Simulation summary

Compound; Case; Functional; Remark; Result
magnesium solute at the Σ5 (310)[001] coincidence-site-lattice symmetric tilt boundary in bcc molybdenum; areal solute density 1/0.78 nm⁻²; RPBE; the same calculation in r2SCAN missed its lab check; minimum segregation energy over all sites, relative to a substitutional site in bulk Mo (negative if bound) -0.22 eV
P at the coincidence boundary between Mo (001) and TiN (001); substitutional at the Mo site under greatest compression, 0.79 nm² per solute, 8:9 supercell matching, rotation 45°, in-plane strain in TiN of -0.7% and -0.7%; r²SCAN; "not checked against measurements; an idealized interface, with no sites tried inside the TiN"; energy change on moving the solute from a substitutional site in bulk Mo to the segregation site -1.12 eV